Calculated properties

MACE-MPA-0+D3(BJ) (machine-learned potential) run on HfSeS in No. 164, substitutional Zr impurity at the Hf site (ZrHf) (next to 6 Se), 1-in-12 replacement finished: substitution energy = 0.08 eV
LDA run on TaMn in No. 65, (1 0 0)-oriented surface, 11.1 Å thin film (remark: doubtful: it includes the strain energy of another functional's geometry) finished: surface energy = 3.08 J/m2
GGA-PBEsol run on Fe4Co in No. 166 (remark: doubtful) finished: formation energy = 0.08 eV/atom
GGA-PBEsol run on InGa2N3 in No. 156, substitutional Ge impurity at the Ga site (GeGa) (site 2 of 4), 1-in-12 replacement finished: lattice constant a = 3.296 Å, lattice constant c = 16.32 Å, mean distance from the doped site to its 4 nearest neighbours = 1.923 Å, change in volume per atom = 0.786 %
r²SCAN run on argutite (GeO2), neutral Ge vacancy (VGe), calculated in a cell of 48 atoms finished: mean outward shift of the defect site's first shell of neighbours = 0.079 Å, largest shift of a host atom = 0.114 Å
GGA-PBE run on theta-Al2O3, (1 0 0)-oriented surface, 17.2 Å thin film finished: computed band gap = 4.47 eV [experiment: bulk Al2O3 (θ, C2/m): band gap = 7.4 eV]
PET-MAD-S 1.6 (machine-learned potential) run on Al2PAs in No. 6 finished: formation energy = -0.67 eV/atom
GGA-PBE run on Li2AuF5 in No. 63 finished: density = 4.061 g/cm³, mean distance to the nearest neighbour = 1.879 Å, lattice constant a = 4.849 Å, lattice constant b = 10.56 Å, lattice constant c = 9.770 Å, mean distance from Au to its 4 nearest neighbours = 1.969 Å
HSE06 run on monoclinic Cu2SnS3, (0 1 0)-oriented surface, 5.7 Å thin film finished: computed smallest direct gap = 1.287 eV
PBE+D3(BJ) run on KO3Br in No. 160, (11-20)-oriented surface, 9.1 Å thin film finished: ionization potential = 6.61 eV
GGA-PBEsol run on In2Al4AsP5 in P3m1 finished: volume = 22.4 Å³/atom
GGA-PBEsol run on RuCuAl4 in P4/mmm, neutral Cu vacancy, 24-atom cell finished: density of states within about 0.4 eV of the Fermi level = 0.404 states/eV per atom
RPBE run on CoNiGeSi in No. 11, (0 1 0)-oriented surface, 8.1 Å thin film finished: work function = 4.26 eV
PBE+D3(BJ) run on NbSnS4 in No. 10 finished: formation energy = -0.76 eV/atom
LDA run on α-TiCl3, nanosheet, 2 ML finished: work function = 5.38 eV
GGA-PBEsol run on TaGeSi in P3212, (0001) surface, 8.9 Å film finished: work function = 4.34 eV
GGA-PBEsol run on Ti2CO in No. 166 (remark: without LO-TO splitting) finished: highest zone-center phonon = 699 cm-1
HSE06 run on InAs, thin film exposing the (110) face, thickness t ≈ 13 Å finished: computed smallest direct gap = 1.213 eV
r²SCAN run on ScSb3Se4Te2 in No. 8, neutral native Sb interstitial (Sb(i)), 30-site supercell, all Δμ = 0 relative to the elemental phases (remark: doubtful: it includes the strain energy of another functional's geometry) finished: formation energy = 3.35 eV
PET-MAD-S 1.6 (machine-learned potential) run on TaNb3 in No. 225, substitutional Zr impurity at the Ta site (ZrTa), 1-in-8 replacement finished: substitution energy = 0.19 eV
optB88-vdW run on hexagonal Laves phase ZrAl2, neutral Zr vacancy (VZr), Al-rich environment, 36 atoms per supercell (remark: doubtful: it includes the strain energy of another functional's geometry) finished: formation energy = 1.15 eV
GGA-PBEsol run on Hf2ZrTa3N6 in No. 156 finished: density of states within about 0.4 eV of the Fermi level = 0.296 states/eV per atom, shear modulus (Hill average) = 175.7 GPa, Young's modulus (Hill average) = 444.3 GPa, elastic constant C11 = 578.2 GPa, elastic constant C12 = 180.0 GPa, elastic constant C13 = 181.6 GPa
GGA-PBE run on ZnLa2P2Te in No. 187, (11-20)-oriented surface, 6.9 Å thin film finished: electron affinity = 3.26 eV
LDA+U run on Zn2SO in P-4m2 finished: computed band gap = 0.57 eV [experiment: ZnO0.5S0.5 (alloy): band gap = 2.6 eV (film)]
MACE-MPA-0 (machine-learned potential) run on Ga6AsP2Sb3 in No. 157 finished: shear modulus (Hill average) = 30.32 GPa, Young's modulus (Hill average) = 77.48 GPa, highest zone-centre vibration of the computed cell = 330.1 cm⁻¹, energy of mixing from Ga2AsSb and Ga2PSb in the P3m1 structure = -6.017 meV/atom
HSE06 run on ZnWO4 in No. 13, (0 0 1)-oriented surface, 10.0 Å thin film finished: computed band gap = 4.70 eV
MEAM (force field) run on β-Co, (1 1 1)-oriented surface, 8.0 Å thin film finished: surface energy = 2.09 J/m2 [experiment: Co (Fm-3m): mean surface energy = 1.95 J/m² (solid-vapour, near melting point)]
GGA-PBEsol run on Cu2SeBr in R3m, Cl substituting for Br, 25% Cl finished: density of states within about 0.4 eV of the Fermi level = 0.516 states/eV per atom
GGA-PBE run on LiFeP in No. 129, (1 0 0)-oriented surface, 7.3 Å thin film (remark: doubtful: it includes the strain energy of another functional's geometry) finished: surface energy = 1.65 J/m2
LDA run on NbMoReS6 in No. 8 (remark: doubtful: it includes the strain energy of another functional's geometry) finished: formation energy = -1.05 eV/atom
LDA run on TiO in P-62m, (10-11) surface, 9.5 Å film (remark: doubtful: it includes the strain energy of another functional's geometry) finished: surface energy = 2.08 J/m2
HSE06@PBE run on polar orthorhombic HfO2 in No. 29, (1 0 0)-oriented surface, 7.9 Å thin film finished: electron affinity = 2.42 eV [experiment: HfO2 (phase not stated): electron affinity = 2.7 eV]